First-principles data

## tetragonal GaNbZr [P4/nmm, tetragonal], (100) face, slab thickness = 7.6 Å
r2SCAN+D3(BJ)-ATM results
N(E) within ~0.2 eV of EF: 0.846 states/eV per atom